First-principles data

Calculations on vacancy-trapped oxygen in Ag (space group Fm-3m, cubic) (equilibrium vacancies, 1 bar H<sub>2</sub>O + 1 bar H<sub>2</sub>, compound formation excluded) with r2SCAN meta-GGA (remark: not checked against measurements) yield a log₁₀ c<sub>eq</sub> (dissolved O atoms per host atom, T = 100 °C) of -37.7, a log₁₀ c<sub>eq</sub> (dissolved O atoms per host atom, T = 400 °C) of -21.1 and a log₁₀ c<sub>eq</sub> (dissolved O atoms per host atom, T = 800 °C) of -13.2.

With HSE06 + Boltzmann transport with a constant mean free path, we obtain for L12 Ga<sub>3</sub>Sc (space group Pm-3m, cubic) (r2SCAN-relaxed structure) (remark: the same calculation in r2SCAN missed its lab check) a weak-field ordinary Hall coefficient at 295 K of -1.92 ×10⁻¹⁰ m³/C.